short-circuited Au(001)/PbTiO₃(001)/Au(001) capacitor with a tetragonal P4mm film, 17 cation planes thick, ending in TiO2, fcc Au strained to fit the film, abrupt single-domain model, at the interface that the polarization points toward by r2SCAN+rVV10 (remark: not checked against measurements; the electrode is strained by up to 5.7%) → areal density of contacts from the film's Ti to the electrode's Au 26.6 per nm², shortest length of contacts from the film's Ti to the electrode's Au 3.10 Å, mean length of contacts from the film's Ti to the electrode's Au 3.10 Å